formula & symmetry & functional & remark & highest zone-center phonon [cm⁻¹] \\
\hline
ordered Cd$_{0.75}$Zn$_{0.25}$Se$_{0.5}$Te$_{0.5}$ & Cm & Stillinger-Weber (force field) & without LO-TO splitting & 296 \\
ordered Hf$_{1.5}$Ti$_{0.5}$CN & P4mm & PBE & without LO-TO splitting & 611 \\
lanthanum nickel tin oxide (La$_2$NiSnO$_6$) & P2$_1$/c & CHGNet 0.3.0 (machine-learned potential) & without LO-TO splitting & 575 \\
ordered Na$_{0.5}$Li$_{0.5}$YSe$_2$ & C2/m & PBEsol & without LO-TO splitting & 240 \\
molybdenum chromium nitride (Mo$_3$CrN$_4$) & P$\bar{6}$m2 & PBE & doubtful; without LO-TO splitting & 603 \\
Sb$_2$STe$_2$ & R3m & PBE+D3(BJ) & without LO-TO splitting & 210 \\
intermetallic CoCu$_2$ & P$\bar{3}$m1 & PBE & without LO-TO splitting & 236 \\
MoSeTe & P63mc & PET-OMAD-S+D3(BJ) (machine-learned potential) & without LO-TO splitting & 328 \\
niobium tungsten silicide (NbWSi$_4$) & Cmmm & PBEsol & without LO-TO splitting & 401 \\
zirconium tungsten telluride (ZrWTe$_8$) & P422 & PBE & without LO-TO splitting & 198 \\
CdGeN$_2$ & P3m1 & PET-OMat-S (machine-learned potential) & without LO-TO splitting & 795 \\
Ga$_3$B$_2$As$_4$Sb & R3m & PBE & without LO-TO splitting & 630 \\
intermetallic NiCuAl$_3$ & P3m1 & PBE & without LO-TO splitting & 373 \\
ordered HgS$_{0.2}$Se$_{0.8}$ & R3m & PBEsol & without LO-TO splitting & 246 \\
manganese zinc sulfide (MnZnS$_2$) & P4/mmm & LDA & without LO-TO splitting & 287 \\
ordered In$_{0.5}$Ga$_{0.5}$S & R3m & PET-OMAD-S+D3(BJ) (machine-learned potential) & without LO-TO splitting & 332 \\
intermetallic PtInGa & F$\bar{4}$3m & PET-OMat-S (machine-learned potential) & without LO-TO splitting & 148 \\
L10 NiPd & P4/mmm & MEAM (force field) & without LO-TO splitting & 244 \\
SnSi$_2$Ge$_3$ & Imm2 & PET-OMAD-S (machine-learned potential) & without LO-TO splitting & 387 \\
intermetallic Fe$_2$CoNi & Imm2 & MEAM (force field) & without LO-TO splitting & 305 \\
TiZrCN & P4/mmm & SevenNet-0 (machine-learned potential) & without LO-TO splitting & 511 \\
ordered Sb$_2$S$_{1.5}$Te$_{1.5}$ & Cm & PET-OMat-S+D3(BJ) (machine-learned potential) & without LO-TO splitting & 235 \\
BrCl3N4Ti4 & Fmm2, #42 & PBE+D3(BJ) & without LO-TO splitting & 786 \\
vanadium cobalt nickel silicide (VCoNiSi$_3$) & R3m & MACE-MPA-0 (machine-learned potential) & without LO-TO splitting & 331 \\
yttrium scandium nitride (YSc$_2$N$_3$) & Immm & PBEsol & without LO-TO splitting & 549 \\
ordered Ta$_{0.5}$Nb$_{0.5}$N & P$\bar{6}$m2 & PBE & without LO-TO splitting & 602 \\
intermetallic Lu$_4$IrCuZn$_2$ & R$\bar{3}$m & PBEsol & without LO-TO splitting & 154 \\
intermetallic RhCuAl$_4$ & I422 & PET-MAD-S 1.6 (machine-learned potential) & without LO-TO splitting & 355 \\
scandium aluminum oxide (ScAlO$_3$) & R3c & PBEsol & without LO-TO splitting & 698 \\
intermetallic NiAgAl$_2$ & R$\bar{3}$m & WC & without LO-TO splitting & 328 \\
intermetallic Ni$_3$Bi$_4$ & C2/m & MACE-MPA-0 (machine-learned potential) & without LO-TO splitting & 145 \\
CdHgSeTe & P3m1 & PET-MAD-S 1.6 (machine-learned potential) & without LO-TO splitting & 160 \\